Computed values

Within RPBE, FeCo2PdNi4 in P-4m2 is found to have an average volume per atom of 11.9 Å^3/atom. 4H-stannic selenide was studied in HSEsol, where its calculated band gap equals 0.70 eV. As measured, SnSe2 (P-3m1) has a band gap of 1.0 eV. AlBNAs in R3m (-2.25% biaxial strain in the (0001) plane, other dimensions held) was studied in DFT (PBEsol), where its frequency of the lowest Γ-point optical mode (negative values denote imaginary frequencies) equals 150.4 cm⁻¹. Ba2SrTi3O9 in P-3m1 (-1% uniaxial strain along [11-20]) was studied in DFT (PBE), where its E(ε) − E(0) equals 1.178 meV per atom and its uniaxial stress (tension positive) equals -2.759 GPa. Within PBE+D3(BJ), CGePbS in P3m1 (-1% biaxial strain in the (0001) plane) is found to have a calculated band gap of 0.00 eV. Within DFT (PBEsol), alumotantite (aluminum orthotantalate) (+0.5% biaxial strain in the (010) plane) is found to have an E(ε) − E(0) of 0.592 meV per atom and a mean in-plane stress σ$_∥$ (positive = tensile) of 2.220 GPa. O$_3$PrSm in P2/m was studied in DFT (PBEsol), where its formation energy equals -3.32 eV per atom. Within PET-OMat-S+D3(BJ) (machine-learned potential), ordered W$_{0.75}$Mo$_{0.25}$Se$_2$ in Pmm2 (+3.6% uniaxial strain along [010]) is found to have an E(ε) − E(0) of 3.790 meV per atom and a uniaxial stress (tension positive) of 1.555 GPa.